Computed values

With r2SCAN+rVV10, we obtain for the reaction B-C + NH3 → B-NH2 + H-C of one molecule with one B-C bond in Si28B24N54C8H10 model of amorphous SiBCN with 8 at.% hydrogen (at one bond of length 1.72 Å chosen for a low saddle-point energy, nearest neighbours 1 N and 2 C for the attacked B and 4 B for the leaving C (at 87°, 109° and 119° relative to the bond)) (remark: not checked against measurements; the glass is a bond-switching model; this glass's gap and easiest reactions may be those of defects) a pre-reaction complex (PRC) formation energy from the free gas molecule and the empty glass host of -1.33 eV.